With DFT (r2SCAN), we obtain for Bi2TaNbO8 in P-1 (2 + 2 superlattice) a hole mass (harmonic mean over directions) of 0.866 m_e.
With mBJ, we obtain for YBiIn2O6 in P-3m1 (1 + 1 superlattice) a hole mass (harmonic mean over directions) of 2.173 m_e.
With DFT (r2SCAN), we obtain for AlGaSSe2 in Imm2 (1 + 1 superlattice) a hole mass (harmonic mean over directions) of 0.453 m_e and a median energy of the optical transitions of 6.368 eV.
With GLLB-SC, we obtain for BaMgBiH in P4/nmm a hole mass (harmonic mean over directions) of 0.362 m_e.
Calculations on CaMg2S3 in P-3m1 with hybrid DFT (HSE06) yield a hole mass (harmonic mean over directions) of 0.507 m_e.
Calculations on MoWN4 in P-6m2 (1 + 1 superlattice) with optB86b-vdW yield a hole mass (harmonic mean over directions) of 0.437 m_e.
With DFT (r2SCAN), we obtain for ZnSe in P42/mnm a hole mass (harmonic mean over directions) of 0.419 m_e. In the lab, ZnSe (zincblende, F-43m) shows a hole mass of 0.6 m_e (300 K).
Calculations on Pb2CdHgS3Se in R3m (1 + 1 superlattice) with DFT (r2SCAN) yield a hole mass (harmonic mean over directions) of 0.472 m_e.
With hybrid DFT (HSE06), we obtain for InBiTeSe in R3m (1 + 1 superlattice) a hole mass (harmonic mean over directions) of 0.080 m_e.
With vdW-DF2, we obtain for delafossite AgAlO2 in R-3m (remark: doubtful) a hole mass (harmonic mean over directions) of 1.143 m_e.
Calculations on Cu2C2N2SeS in Pm (1 + 1 superlattice) with DFT-PBEsol yield a hole mass (harmonic mean over directions) of 0.560 m_e, a shear modulus (Hill average) of 16.38 GPa, a Young's modulus (Hill average) of 44.47 GPa, a Poisson's ratio (Hill average) of 0.358, a longitudinal speed of sound in a polycrystal of 4.678 km/s and a transverse speed of sound in a polycrystal of 2.201 km/s.
With DFT (r2SCAN), we obtain for AgAuGa2S4 in P2221 (2 + 2 superlattice) (remark: doubtful) a hole mass (harmonic mean over directions) of 1.308 m_e.
Calculations on MgAsP in I212121 (1 + 1 superlattice) with DFT-PBEsol yield a hole mass (harmonic mean over directions) of 0.274 m_e, a shear modulus (Hill average) of 18.49 GPa, a Young's modulus (Hill average) of 48.40 GPa, a highest zone-centre vibration of the computed cell of 378.9 cm⁻¹, a Poisson's ratio (Hill average) of 0.309 and a longitudinal speed of sound in a polycrystal of 4.551 km/s.
With DFT (r2SCAN), we obtain for Li3AgH4Se4 in P2 a hole mass (harmonic mean over directions) of 0.758 m_e.
With DFT-PBEsol, we obtain for RbK2Cu3P2 in R-3m a hole mass (harmonic mean over directions) of 0.742 m_e.
Calculations on Pb2Sn4S4TeSe in Cm (2 + 2 superlattice) with DFT-PBEsol yield a hole mass (harmonic mean over directions) of 0.303 m_e.
Calculations on chalcopyrite MgSiAs2 in I-42d with PBEsol+D3(BJ) yield a hole mass (harmonic mean over directions) of 0.224 m_e.
Calculations on MgZnPN3 in Cm (2 + 2 superlattice) with DFT-PBEsol yield a hole mass (harmonic mean over directions) of 1.976 m_e.
With LAK, we obtain for Cd2SiGeN4 in P2221 (2 + 2 superlattice) (remark: doubtful) a hole mass (harmonic mean over directions) of 3.147 m_e.
Calculations on ScNbO4 in P21212 with DFT-PBEsol yield a hole mass (harmonic mean over directions) of 1.641 m_e, a shear modulus (Hill average) of 77.31 GPa, a Young's modulus (Hill average) of 203.4 GPa, a highest zone-centre vibration of the computed cell of 803.7 cm⁻¹, a Poisson's ratio (Hill average) of 0.315 and a longitudinal speed of sound in a polycrystal of 7.705 km/s.
With DFT (r2SCAN), we obtain for KGaS2 in C2 a hole mass (harmonic mean over directions) of 1.921 m_e.
With DFT (r2SCAN), we obtain for ZnCdTi2O6 in R3 (1 + 1 superlattice) a hole mass (harmonic mean over directions) of 1.756 m_e.
Calculations on SnSiO4 in Cmmm with DFT (r2SCAN) yield a hole mass (harmonic mean over directions) of 1.372 m_e.
Calculations on scheelite-type YTaO4 with mBEEF yield a hole mass (harmonic mean over directions) of 2.183 m_e and a median energy of the optical transitions of 9.252 eV.